crystal  space group  system  method  result
Zr2Nb2AlGa  #129  -  r2SCAN  density of states within about 0.4 eV of the Fermi level 0.811 states/eV per atom
TaPt6Pb  Amm2  +0.5% biaxial strain in the (100) plane  HSE06  density of states within about 0.4 eV of the Fermi level 0.368 states/eV per atom
Mn2Au10AlIn  #139  ferromagnetic configuration  r2SCAN  density of states within about 0.4 eV of the Fermi level 0.336 states/eV per atom; spin polarisation near the Fermi level -13.90 %; largest spin moment on one atom 4.359 μB
Sc2Pd4ZnIn  #12  ordered C2/m structure  r2SCAN  density of states within about 0.4 eV of the Fermi level 0.516 states/eV per atom; energy relative to the R-3m order -2.014 meV/atom
La2FeO4  #139  -  PBEsol  density of states within about 0.4 eV of the Fermi level 0.338 states/eV per atom; spin polarisation near the Fermi level -51.65 %; largest spin moment on one atom 2.474 μB
Rh4Ni3PtGe4  #215  -  OFR2  density of states within about 0.4 eV of the Fermi level 0.465 states/eV per atom
UPt2In  #139  +1% (001) biaxial strain  HISS  density of states within about 0.4 eV of the Fermi level 0.448 states/eV per atom; largest spin moment on one atom 1.929 μB
BaNb3O8  C2/m  -  LDA  density of states within about 0.4 eV of the Fermi level 0.437 states/eV per atom